| Compound | Case | Functional | Remark | Log10 of the Eyring rate per bond in s⁻¹ (80 °C, 1 mol/L of etchant) |
|---|---|---|---|---|
| splitting of Si(CH3)3–CH3 (a cluster mimicking low-k organosilica) at the Si–C bond by HF2⁻ under aqueous conditions | explicit solvation by 3 extra waters, 1 molar etchant, direct channel, not via an adduct | ωB97M-V/C-PCM//B3LYP-D4 | this method missed its lab check; the change with temperature is unreliable; B3LYP-D4 and ωB97M-V disagree, so the saddle may be misplaced | -15.9 |
| oxidation of the Si–Ge bond in Si(OSiH3)(GeH3)2-GeH3 (a cluster model of SiGe beneath its native oxide) by HO2⁻ in aqueous solution | reactants plus 3 explicit H2O, etchant conc. 1 M, multistep oxidative route | ωB97M-V/C-PCM//B3LYP-D4 | this method missed its lab check; the change with temperature is unreliable; rough, as its top isn't a saddle; ωB97M-V's barriers for Ge and SiGe are far above those from measured etch rates | 6.1 |
| Si–O bond cleavage in Si(OH)F2-OSi(OH)3 (a cluster model of SiO2) by HF2⁻ in aqueous solution | 3 added explicit waters, c(etchant) = 1 mol/L, along the associative path | PBE0-D3(BJ)/SMD//B3LYP-D4 | this method missed its lab check; the change with temperature is unreliable | 5.2 |
| aqueous cleavage of the Si-O bond of Si(CH2Cl)(OH)2-OSiH3 (a cluster model of a low-k film or a silane's monolayer) by OH⁻ | 3 added explicit waters, c(etchant) = 1 mol/L, along the associative path | PBE0-D3(BJ)/SMD//B3LYP-D4 | this method missed its lab check; the change with temperature is unreliable | 3.9 |